Simulation summary

Q: What does PET-OMat-S (machine-learned potential) give for YSc3GaN5 (space group Cm, no. 8)?
A: The volume is 12.0 Å³ per atom.

Task: estimate the DFT-PBE result for L11 NiCu.
Answer: volume 11.3 Å³ per atom